At the PBEsol (partly with r2SCAN force constants) + T-matrix and Boltzmann transport level, interstitial Mg in rutile SnO2 (P42/mnm) (charge +2, no free-carrier scattering, 1e20 defects/cm³, 300 K, relaxation-time approximation) (remark: the same calculation in r2SCAN missed its lab check on dopants that give free carriers; the defect's scattering is probably a little low) shows a phonon frequency at 50% cumulative lattice thermal conductivity of 2.4 THz and a phonon MFP Λ at κ_cum/κ_L = 50% of 66 nm.
At the HSE06 (partly with r2SCAN force constants) + T-matrix and Boltzmann transport level, N on O's site in alpha-Ga2O3 (R-3c) (charge +5, N relaxed off the site, like an interstitial beside a vacancy, no free-carrier scattering, 1e20 defects/cm³, 300 K, relaxation-time approximation) (remark: the same calculation in r2SCAN missed its lab check on dopants that give free carriers; the defect's scattering is probably a little low) shows a phonon frequency at 50% cumulative lattice thermal conductivity of 2.0 THz and a phonon MFP Λ at κ_cum/κ_L = 50% of 44 nm.
According to PBEsol (partly with r2SCAN force constants) + T-matrix and Boltzmann transport, W substituting for Si (WSi) in 4H-carborundum (P6₃mc, #186) (4H, k-site Si, charge +1, 1 unpaired electron, no electron–phonon scattering from free carriers, 1E20 cm^-3, 300 K, relaxation-time approx.) (remark: the same calculation in r2SCAN missed its lab check on dopants that give free carriers; the defect's scattering is probably a little low; leaves out scattering by the defect's spin or reorientation; rough, as its electronic state depends on the k-points; the force constants are rough; sensitive to a small gap between the defect's levels) has a phonon frequency at 50% cumulative lattice thermal conductivity of 7.2 THz and a phonon MFP Λ at κ_cum/κ_L = 50% of 45 nm.
According to HSE06 (partly with r2SCAN force constants) + T-matrix and Boltzmann transport, Pb on Ga's site in wurtzite GaN (P63mc) (charge -1, no free-carrier scattering, 1e20 defects/cm³, 300 K, relaxation-time approximation) (remark: the same calculation in r2SCAN missed its lab check on dopants that give free carriers; the defect's scattering is probably a little low) has a phonon frequency at 50% cumulative lattice thermal conductivity of 3.2 THz and a phonon MFP Λ at κ_cum/κ_L = 50% of 100 nm.